At the r²SCAN level, the (332) surface plane of Ta₂Si (ditantalum silicide) (space group I4/mcm, #140) shows a surface energy of 2.77 J m⁻².

At the r²SCAN+U level, W₂FeLi₂O₈ (space group P-1, #2) shows a theoretical Eg (direct) of 2.31 eV.

According to r²SCAN, OsYSr₂O₆ (space group P4/mnc, #128) has a volume per atom of 13.8 A^3/atom.

At the r²SCAN level, a (010)-oriented Ga₃Fe₂Mn surface (space group Cmmm, #65) shows a surface energy of 1.45 J m⁻².

According to r²SCANh, Cu₂RbS₃ (space group Cmcm, #63) has a density of 3.90 g cm⁻³ and a ΔE vs. competing phases of 29 meV atom⁻¹.

At the r²SCAN level, Sr₃SiO₅ (strontium oxyorthosilicate) (space group I4/mcm, #140) shows a G-modulus of 57 GPa and an elastic modulus of 142 GPa.

At the r²SCAN level, RhRu₇ (space group P-6m2, #187) shows a magnetic moment per atom of 0.00 μ_B/atom.

According to r²SCAN, a (111)-oriented Pd₂₁Mn₁₁ surface (space group P4/mmm, #123) has a surface energy of 1.52 J m⁻².

According to r²SCAN, CeNiC2 (space group Amm2) has a K0 of 140 GPa.

According to r²SCAN, Ba₂TeF₂ (space group I4/mmm, #139) has a magnetic moment per atom of 0.00 μ_B/atom.

At the derived from the RPA on the spins' coupling (on r²SCAN+U's orbitals) level, CrMnCsF₆ (space group Imma, #74) shows a RPA energy of the ferromagnetic state relative to the most stable antiparallel order of 6 meV per magnetic atom.

According to r²SCAN, CaLi₂SiSe₄ (space group I-42m, #121) has a volume per atom of 22.6 A^3/atom.

At the r²SCAN level, Co₅MgY₁₂ (space group Immm, #71) shows a maximum atomic magnetic moment μ_max of 1.50 Bohr magnetons, a spontaneous magnetization of 0.00 T, an unsigned degree of spin polarisation at EF of 0.00 % and a ferromagnetic stabilization energy relative to the lowest competing magnetic order of -21 meV per magnetic atom.

At the rev-vdW-DF2 level, Sc₅SbTe₅ (space group C2/m, #12) shows a theoretical band gap of 0.00 eV.

At the r²SCAN level, Pu3Co (space group Cmcm) shows a G-modulus of 22 GPa and an elastic modulus of 57 GPa.

According to r²SCAN+U, Mg₉CuO₁₀ (space group C2/m, #12) has a magnetic moment per atom of 0.00 μ_B/atom.